Calculations on hexagonal cesium nickel trifluoride (P6<sub>3</sub>/mmc) (FM) with PBEsol+U yield a net spin moment of 0.40 μ_B/atom. In the lab, CsNiF3 (phase not stated) shows a saturation moment per atom of 0.12 μB (4.2 K, not the form ordering near 2.7 K).

Calculations on As<sub>2</sub>Cr<sub>3</sub>O<sub>2</sub>Pb<sub>2</sub> (I-4m2) (biaxially strained by -3% in the (001) plane, cell otherwise fixed) with r²SCAN (remark: doubtful: it relaxed to a cell whose proportions differ from the given one's by over 8%) yield a net spin moment of 0.36 μ_B/atom.

Calculations on BaIrK<sub>2</sub>O<sub>4</sub> (I-4m2) (ε<sub>biax</sub> = +2% in the (001) plane) with LDA yield a net spin moment of 0.00 μ_B/atom.

Calculations on manganese(II) perrhenate (MnRe<sub>2</sub>O<sub>8</sub>) (P-3m1) (ε<sub>biax</sub> = +1% in the (0001) plane) with rVV10 (remark: not the ground state) yield a net spin moment of 0.45 μ_B/atom.

With PBEsol+SOC, we obtain for Co<sub>6</sub>Pd<sub>2</sub>SbSn<sub>3</sub> (Pmm2) a net spin moment of 0.40 μ_B/atom.

With HSE, we obtain for CsFeF6 (R-3) a net spin moment of 0.38 μ_B/atom.

Calculations on F<sub>6</sub>MoSb (R-3) with HSE03 yield a net spin moment of 0.38 μ_B/atom.

With HLE17, we obtain for manganese metagermanate (MnGeO<sub>3</sub>) (C2/c) (antiferromagnetic order between adjacent (001) planes) a net spin moment of 0.00 μ_B/atom.

With GGA-PBEsol, we obtain for GeIrMnMo (F-43m) (remark: doubtful) a net spin moment of 0.53 μ_B/atom.

With PBEsol+SOC, we obtain for PbReF6 (R-3m) a net spin moment of 0.36 μ_B/atom.

Calculations on Pt5NiP (P4/mmm) with vdW-DF yield a net spin moment of 0.00 μ_B/atom.

With r2SCAN+SOC, we obtain for NpSn<sub>3</sub> (P4/mmm) a net spin moment of 0.00 μ_B/atom.

With GGA-PBEsol, we obtain for Co<sub>2</sub>CuO<sub>5</sub>Zn<sub>2</sub> (Amm2) a net spin moment of 0.38 μ_B/atom.

Calculations on Au<sub>2</sub>Fe<sub>2</sub>O<sub>5</sub>Se<sub>2</sub>Sr<sub>3</sub> (I4/mmm) with r2SCAN+SOC yield a net spin moment of 0.64 μ_B/atom.

With r²SCAN, we obtain for Co<sub>2</sub>MnSn (Fm-3m) (uniaxial strain ε = +1% along [110]) a net spin moment of 1.31 μ_B/atom. Experiment gives unstrained Co2MnSn (Fm-3m) a saturation moment per atom of 1.27 μB.

With optPBE-vdW, we obtain for MnFe5Ni2 (I4/mmm) a net spin moment of 1.91 μ_B/atom.

Calculations on CrN<sub>4</sub>NbZr<sub>2</sub> (I-4m2) (antiferromagnetic order between adjacent (101) planes) with HSE yield a net spin moment of 0.00 μ_B/atom.

With r2SCAN+D4, we obtain for Cu4P6N12O (I-43m) a net spin moment of 0.17 μ_B/atom.

Calculations on MnSeO4 (Cmcm) (-2.25% biaxial strain in the (001) plane, other dimensions held) with HSE yield a net spin moment of 0.83 μ_B/atom.

Calculations on calcium cobalt iron germanide (CaCoFeGe2) (I-4m2) (using the CaIrFeGe2 cell parameters) with r²SCAN yield a net spin moment of 0.78 μ_B/atom.

Calculations on C<sub>2</sub>Cr<sub>2</sub>N<sub>3</sub>Ti<sub>3</sub> (I4mm) (under an applied pressure of 4 GPa) with vdW-DF2 yield a net spin moment of 0.45 μ_B/atom.

Calculations on Fe2InSi (P4/mmm) (spins alternating (100) planes) with PBEsol+SOC yield a net spin moment of 0.00 μ_B/atom.

With LDA+U, we obtain for CoF<sub>6</sub>Ga (R-3) a net spin moment of 0.50 μ_B/atom.

With GGA-PBEsol, we obtain for CoCr<sub>3</sub> (Pm-3n) (in the unit cell of Cr<sub>3</sub>Pd) a net spin moment of 0.47 μ_B/atom.

With vdW-DF2, we obtain for CuSbF6 (R-3) a net spin moment of 0.01 μ_B/atom.

With GGA-PBEsol, we obtain for FeNi4PdSb (P4/mmm) (on the lattice of FePt4PdSb) a net spin moment of 0.00 μ_B/atom.

Calculations on Co<sub>6</sub>Si<sub>4</sub>V (P-6m2) with BEEF-vdW yield a net spin moment of 0.23 μ_B/atom.

Calculations on Ca<sub>2</sub>ClFeO<sub>3</sub> (P4/nmm) (ε<sub>biax</sub> = +1% in the (001) plane) with GGA-PBEsol yield a net spin moment of 0.60 μ_B/atom.

With TM, we obtain for I<sub>3</sub>InMn (C2/m) a net spin moment of 1.00 μ_B/atom.

With rMS-RPBEl, we obtain for Al<sub>5</sub>Fe<sub>4</sub>Ni (P4/mmm) a net spin moment of 0.19 μ_B/atom.

Calculations on Au<sub>3</sub>CuMn (C2/c) with HSE yield a net spin moment of 0.89 μ_B/atom.

With r²SCAN, we obtain for O<sub>4</sub>TiV (I4<sub>1</sub>md) (+2% strain along the [100] axis, no transverse cell relaxation) a net spin moment of 0.17 μ_B/atom.